Simulation summary

Nb7Ru (Im-3m) ([001] axis strained uniaxially by +3%) was studied in r²SCAN+SOC, where its calculated band gap equals 0.00 eV.